DFT results

[PBE+D3(BJ)] Ta2NbTe6 (Cm), -0.75% biaxial strain in the (100) plane: mean atomic volume = 24.9 Å3/atom